Within PBEsol, C$_{4}$CoSc$_{3}$ [Immm, no. 71] (under biaxial strain of +1.5% in the (001) plane) is found to have a density of states within about 0.2 eV of the Fermi level of 0.399 states/eV per atom, an energy relative to the unstrained cell of 6.081 meV/atom and a mean in-plane stress, positive in tension of 5.969 GPa. Ag$_{2}$CuSn [Fm-3m, no. 225] (at 12 GPa) was studied in PBE, where its density of states within about 0.2 eV of the Fermi level equals 0.214 states/eV per atom. AgCo$_{3}$ [P-6m2, no. 187] (in the unit cell of Co$_{3}$Pd) was studied in PBEsol, where its density of states within about 0.2 eV of the Fermi level equals 0.898 states/eV per atom, its mean Fermi velocity equals 3.000 10⁵ m/s, its spin polarisation near the Fermi level equals -62.45 %, its largest spin moment on one atom equals 1.565 μB, its Drude plasma energy (mean over directions) equals 5.575 eV and its Drude plasma energy (in the basal plane) equals 5.870 eV. L12 Pt3In [Pm-3m] was studied in LDA, where its density of states within about 0.2 eV of the Fermi level equals 0.727 states/eV per atom, its mean Fermi velocity equals 4.031 10⁵ m/s, its shear modulus (Hill average) equals 79.13 GPa, its Young's modulus (Hill average) equals 214.4 GPa, its elastic constant C11 equals 318.9 GPa and its elastic constant C12 equals 208.5 GPa. silver monoxide [P4$_{2}$/mmc, no. 131] (under biaxial strain of -0.8% in the (001) plane) was studied in r²SCAN, where its density of states within about 0.2 eV of the Fermi level equals 0.447 states/eV per atom, its mean Fermi velocity equals 3.508 10⁵ m/s, its energy relative to the unstrained cell equals 0.785 meV/atom and its mean in-plane stress, positive in tension equals -0.855 GPa. Ba$_{2}$O$_{6}$TaTi [P4/mmm, no. 123] (sheared by +3.38% between the [100] and [001] axes) was studied in r²SCAN, where its density of states within about 0.2 eV of the Fermi level equals 0.232 states/eV per atom, its energy relative to the unstrained cell equals 5.043 meV/atom and its shear stress equals 3.631 GPa. BiTaSe4 [Cm] (-1% biaxial strain in the (100) plane) was studied in PBE+D3(BJ), where its density of states within about 0.2 eV of the Fermi level equals 0.329 states/eV per atom, its energy relative to the unstrained cell equals 2.036 meV/atom and its mean in-plane stress, positive in tension equals -1.155 GPa. N$_{2}$NbRu [P4/mmm, no. 123] (at 9 GPa) was studied in PBE, where its density of states within about 0.2 eV of the Fermi level equals 0.506 states/eV per atom and its mean Fermi velocity equals 4.145 10⁵ m/s. Within LDA, GeMoSi$_{3}$Zr [Amm2, no. 38] (in the unit cell of WMoGeSi$_{3}$) is found to have a density of states within about 0.2 eV of the Fermi level of 0.375 states/eV per atom. Within PBEsol, N$_{3}$NbZr$_{2}$ [I4/mmm, no. 139] (uniaxial strain ∥ [001]: +1.5%, transverse dimensions constant) is found to have a density of states within about 0.2 eV of the Fermi level of 0.406 states/eV per atom. Within LDA (VWN), rock-salt indium(II) selenide [Fm-3m, no. 225] is found to have a density of states within about 0.2 eV of the Fermi level of 0.487 states/eV per atom and a mean Fermi velocity of 8.739 10⁵ m/s. NbSi$_{2}$Ti [Cmmm, no. 65] (under biaxial strain of -2.4% in the (001) plane) was studied in LAK, where its density of states within about 0.2 eV of the Fermi level equals 0.458 states/eV per atom, its energy relative to the unstrained cell equals 13.27 meV/atom and its mean in-plane stress, positive in tension equals -5.233 GPa.